Calculated properties

formula, space group, method, remark, Ti3InN–Ti3GaN mixing energy (Pm-3m endmembers as reference) [meV per atom]
GaInTi6N2, "Fm-3m, No. 225", PET-OMAD-S (machine-learned potential), doubtful: the cell and its end members may not have kept one structure, 6.150